Calculated properties

Calculations on Al(CH3)2I/Mo(111) with RPBE//rev-vdW-DF2 (remark: the same calculation in rev-vdW-DF2 missed its lab check on binding energies; some starts fell apart, so it may be short-lived) yield an adsorption Gibbs free energy ΔG_ads(T, p) at T = 200 °C and p = 10 Pa, harmonic approximation of -0.85 eV, an adsorption Gibbs free energy ΔG_ads(T, p) at T = 300 °C and p = 10 Pa, harmonic approximation of -0.55 eV and an adsorption Gibbs free energy ΔG_ads(T, p) at T = 400 °C and p = 10 Pa, harmonic approximation of -0.25 eV.